{"formula": "dihafnium silicide (Hf2Si)", "sg": "I4/mcm", "case": "-2% axial strain in the [110] direction", "xc": "r2SCAN+SOC", "volume [Å³ per atom]": 18.3}
{"formula": "WVS3Se", "sg": "P3m1", "case": "+1.5% (0001) biaxial strain", "xc": "r2SCAN+D3(BJ)", "volume [Å³ per atom]": 18.7}